monoclinic manganese trifluoride (space group C2/c, No. 15) was studied in PBE+U, where its theoretical band gap equals 0.85 eV.